{"compound": "amorphous form of InGaZnO4", "system": "Zn atom (with a share of the trapped electrons; neighbours O at 2.05, 2.07 and 2.09 Å; nearest metal Ga at 2.49 Å; 3.54 Å from the defect) at an O vacancy (charge 0; the missing O was bonded to 2 Ga and 1 Zn; nearest metals Ga at 2.3 Å, Zn at 2.7 Å, Ga at 3.1 Å, Ga at 3.2 Å and Zn at 3.5 Å)", "method": "r2SCAN ΔSCF", "remark": "not checked against measurements; a learned potential made the glass; includes a lasting rearrangement of the glass", "core-level Zn 2p binding-energy shift (relative to its element's mean in the defect-free film) [eV]": 0.10}